Simulation summary

Sc₃SeS₂ (#71) by r2SCAN+SOC → formation energy -2.03 eV per atom
Tl₂HfBr₂I₄ (#12) by vdW-DF-cx (remark: doubtful: it includes the strain energy of another functional's geometry) → formation energy -1.19 eV per atom
La2Cu2AsP (C2/m) by r2SCAN → formation energy -1.11 eV per atom
Mo₃TeSSe₄ (#8) by PET-MAD-S 1.6 (machine-learned potential) (remark: doubtful: it includes the strain energy of another functional's geometry) → formation energy -0.70 eV per atom
BaIrRhP₂ (#119) by r2SCAN+SOC (remark: doubtful: it includes the strain energy of another functional's geometry) → formation energy -1.04 eV per atom
YAu5 (F-43m) by PBEsol → formation energy -0.46 eV per atom
Co₂NiB (#82) by r2SCAN → formation energy -0.15 eV per atom
Hf₃Ti₃CoSb₂ (#189) by MACE-MPA-0 (machine-learned potential) → formation energy -0.42 eV per atom
CsRbAu₂O₂ (#71) by HSE06 → formation energy -0.80 eV per atom
Ga6Te4SeS (Cm), sheet, 1 layer by HSE06+D3(BJ) (remark: doubtful: it includes the strain energy of another functional's geometry) → formation energy -0.38 eV per atom
TiNi₂Si₆ (#164) by PET-OMat-S (machine-learned potential) → formation energy -0.34 eV per atom
Si3C (P-6m2) by PBEsol → formation energy 0.39 eV per atom